DFT results

When the silylation channel of the gas-phase MoO₂F₂ + SiHCl₃ reaction leading to MoO₂(SiCl₃)F + HF is calculated with r²SCAN-D4//ωB97X-D3(BJ) (remark: not checked against measurements; a species has a lower, rearranged form), the reaction enthalpy at 298 K is 131.8 kJ/mol.

When the gas-phase reaction SiBr(CH3)3 → Si(CH2)(CH3)2 + HBr is calculated with PBE0-D3(BJ) (remark: not checked against measurements), the reaction enthalpy at 298 K is 327.6 kJ/mol and the reaction entropy at 298 K and 1 bar is 150 J/(mol K).

When the abstraction Zn(C₂H₅)₂(g) + H(g) → Zn(C₂H₄)(C₂H₅)(g) + H₂(g) is calculated with ωB97M-V//ωB97X-D3(BJ), the reaction enthalpy at 298 K is -42.3 kJ/mol, the Gibbs energy of reaction at 100 °C and 1 bar is -49.4 kJ/mol, the Gibbs energy of reaction at 200 °C and 1 bar is -51.6 kJ/mol, the Gibbs energy of reaction at 300 °C and 1 bar is -54.0 kJ/mol and the Gibbs energy of reaction at 400 °C and 1 bar is -56.5 kJ/mol.

When the gas-phase reaction Al(CH3O)Cl2 → Al(HCHO)Cl2 + H is calculated with r²SCAN-D4//PBE0-D3(BJ) (remark: not checked against measurements), the reaction enthalpy at 298 K is 379.5 kJ/mol.